Computed values

Formula	Symmetry	System	Method	Result
γ′-trinickel aluminide	Pm-3m, No. 221	Cu-for-Al substitution (Cu_Al), on 1 of 8 sublattice sites	r2SCAN meta-GGA	electronic density of states near the Fermi level (within about 0.4 eV) 0.693 states/eV per atom; electron spin polarization in an energy window around EF -52.69 %; total magnetic moment per cell 8.499 μ_B; maximum local spin moment 0.421 μ_B
As2BiY3	P-3m1, No. 164	neutral Bi-on-As antisite defect (Bi_As), 24-site supercell	r2SCAN meta-GGA	electronic density of states near the Fermi level (within about 0.4 eV) 0.158 states/eV per atom
HfNi2ZnAl4	I4/mmm	Ta substituting for Hf, 1 in 4	GAM	electronic density of states near the Fermi level (within about 0.4 eV) 0.358 states/eV per atom
beta-tungsten monoboride	Cmcm, No. 63	Ga-for-B substitution (Ga_B), on 1 of 14 sublattice sites	r2SCAN meta-GGA	electronic density of states near the Fermi level (within about 0.4 eV) 0.360 states/eV per atom
C8Si5Ta3	Pm, No. 6	neutral Ta vacancy (V_Ta) (site 2 of 3), 32-site supercell	r2SCAN+SOC	electronic density of states near the Fermi level (within about 0.4 eV) 0.186 states/eV per atom
Hf2Pd9V	P4/mmm, No. 123	-	vdW-DF	electronic density of states near the Fermi level (within about 0.4 eV) 0.425 states/eV per atom; electron spin polarization in an energy window around EF 78.38 %; maximum local spin moment 1.714 μ_B
AsPt5Zn	P4/mmm, No. 123	neutral interstitial B (B_i), 28-site supercell	r2SCAN+D3(BJ)+SOC	electronic density of states near the Fermi level (within about 0.4 eV) 0.268 states/eV per atom
Y5Ge3	P63/mcm	Sc substituting for Ge, 16.7% Sc	r2SCAN+SOC	electronic density of states near the Fermi level (within about 0.4 eV) 0.795 states/eV per atom